Calculated properties

| crystal | space group | case | method | remark | result | observed |
|---|---|---|---|---|---|---|
| 2H-WS2 | P63/mmc | - | PBE0@PBE | doubtful: the step to a band edge, which was taken from another method's bands, may not hold here | computed largest E_g near the Fermi energy 2.185 eV; computed highest occupied to lowest unoccupied eigenvalue gap 2.185 eV | band gap = 1.4 eV (indirect, bulk) |
| alpha-GeTe | R3m | neutral tellurium antisite on the germanium site (Te_Ge), 32-atom supercell at +1.6% equibiaxial strain parallel to (0001), Ge-rich growth conditions | PBEsol | - | defect formation energy 0.8 eV | - |
| MoO3 | P6/mmm | - | r2SCAN | - | formation enthalpy -2.0 eV/atom | MoO3 (Pnma): formation enthalpy = -737 kJ/mol, or -1.91 eV/atom |
| HfTa2C3 | C2/m | - | r2SCAN+SOC | - | mean density of states in a window of roughly ±0.4 eV centred on E_F 0.259 states/eV per atom | - |
| Al2Ga2PSb3 | Amm2 | - | PBEsol | - | longitudinal wave speed c_L in a polycrystal 4.699 km/s; transverse acoustic velocity v_T in polycrystalline form 2.660 km/s; Θ_D (elastic) 295.0 K | - |
| α-HgS | - | - | HSE06@PBE | - | computed largest E_g near the Fermi energy 1.949 eV; computed highest occupied to lowest unoccupied eigenvalue gap 1.949 eV | band gap = 2.0 eV (hexagonal, 300 K) |
| vacancy-ordered double perovskite Cs2SnCl6 | - | - | PBE | - | formation enthalpy -1.6 eV/atom | - |
| KMgP | P4/nmm | neutral vacancy on the potassium sublattice (V_K), calculated in a cell of 24 atoms | HSE06 | doubtful | computed largest E_g near the Fermi energy 2.496 eV; cell spin magnetic moment 1 μB | - |